Simulation summary

Task: estimate the PBEsol result for a Ga(Ge) center (4-fold site) in Ca2CuZn4Ge3 [#21] (1 out of 9).
Answer: density of states within about 0.4 eV of the Fermi level 0.283 states/eV per atom

Task: estimate the r2SCAN result for the (100) facet of Cs2AgF4 [#139] (11.1 Å thick film).
Answer: surface energy 0.28 J/m2

Q: What does PET-OMAD-S (machine-learned potential) give for Ba2AgCu [P21/m]?
A: The shear modulus (Hill average) is 12.38 GPa, the Young's modulus (Hill average) is 31.40 GPa, the Poisson's ratio (Hill average) is 0.268, the longitudinal speed of sound in a polycrystal is 2.594 km/s, the transverse speed of sound in a polycrystal is 1.460 km/s and the elastic Debye temperature is 152.5 K.

Task: estimate the r2SCAN result for the (100) facet of Pd5In2Ge [#55] (14.0 Å thick film).
Answer: work function 4.39 eV

Task: estimate the BEEF-vdW result for Hf2ZrW3N6 [#143].
Answer: calculated band gap 0.00 eV

Q: What does PBEsol give for the (110) facet of TaPt2 [#139] (11.9 Å thick film)?
A: The work function is 5.02 eV.

Q: What does r²SCAN+rVV10 give for the (110) facet of Ti4MoCo3 [#123] (8.5 Å thick film)?
A: The density of states within about 0.2 eV of the Fermi level is 0.748 states/eV per atom.

Q: What does r2SCAN give for an As(Te) center (site 2 of 3) in a sheet of Bi2Te3 (1 out of 18)?
A: The lattice constant a is 4.347 Å, the lattice constant b is 10.92 Å, the height between the outermost atoms is 6.703 Å, the mean distance from the doped site to its 3 nearest neighbours is 2.800 Å and the change in area per atom is -2.024 %.